Within r2SCAN+rVV10, an isolated slab with 6 metal-atom layers built from bulk P21/c HfO₂ in the (1̄11) orientation (adsorbate-free, 1 Be substituted for Hf and 1 O removed per 44 Å² cell, Be at surface cation sites) (remark: this method missed its lab check) is found to have a segregation energy from the film's middle (negative if favorable) of -2.266 eV per Be.